Simulation summary

r2SCAN+rVV10 predicts that monoclinic Li2BiTaO6 (lithium bismuth tantalum oxide) (Pc, monoclinic) has a calculated energy band gap of 1.55 eV.
HSE gives monoclinic Cs8NiPt3As8 (cesium nickel platinum arsenide) (C2/m, monoclinic) a net spin moment of 0.00 μB per atom.
r2SCAN+rVV10 predicts that cubic boron antimonide has a rigidity modulus of 92 GPa and a Young's modulus (Y) of 215 GPa.
r²SCAN gives Pb2YNbO6 (C2/c) a net spin moment of 0.00 μB per atom.
r2SCAN+rVV10 predicts that orthorhombic TlCuS (thallium copper sulfide) (Pnma, orthorhombic) has a volume of 22.5 Å³ per atom.
r²SCAN gives hexagonal Li-Al compound LiAl3 (P6_3/mmc, hexagonal) a heat of formation of -0.06 eV/atom.
HSE gives ScPb2 (P6222) a heat of formation of -0.22 eV/atom.
HSE gives orthorhombic lutetium borate (Pnma, orthorhombic) a calculated smallest direct band-gap energy Eg,dir of 6.61 eV and a calculated band gap with SOC of 6.60 eV.
DD-RSH-CAM predicts that monoclinic Li6NaO20RbSi8 (C2/m, monoclinic) has a calculated DD-RSH-CAM band gap of 9.03 eV.
r2SCAN+rVV10 gives Ge2SiO6 (C2/m) a volume of 9.1 Å³ per atom.
DD-r2SCANH with spin-orbit coupling gives rhombohedral Li3AgBi4Se8 (lithium silver bismuth selenide) (R-3m, rhombohedral) a calculated energy band gap of 0.96 eV.
r²SCAN gives monoclinic Ag2As6In8SbTe3 (C2, monoclinic) a calculated energy band gap of 0.00 eV.